First-principles data

HSE06 hybrid DFT predicts that Cd_C in carbon (C) (#227) (charge +1, spin 3/2, about Td symmetry, nucleus: C with 4 C at 1.49 to 1.56 Å, 1.49 Å from the atom with the most spin, mean of 12 alike) has an isotropic ¹³C hyperfine coupling constant of -5.71 MHz, a ¹³C anisotropic hyperfine parameter b (A∥ = a + 2b) of 0.79 MHz, a ∫(ρ↑ − ρ↓) dV over the atom's Voronoi cell of 0.009 electrons, a net s-electron spin within the atom's projector augmented-wave sphere of -0.002 electrons and a p-projected spin magnetization within the atom's PAW sphere of -0.002 electrons.